Simulation summary

Crystal & Space group & Case & Functional & Remark & Surface energy σ [J m-2] & measured \\
\hline
alpha-cristobalite SiO2 & P41212 & (001) slab, 5.3 Å slab & PBE+D3(BJ) & doubtful: it includes the strain energy of another functional's geometry & 2.01 & SiO2 (amorphous): mean surface energy = 0.259 J/m² (296 K, surface enthalpy, dried precipitated silica gel, heat of solution calorimetry) \\
rock-salt CsCl & Fm-3m & (001) slab, 13.8 Å slab & DFT (PBE) & doubtful: it includes the strain energy of another functional's geometry & 0.07 & - \\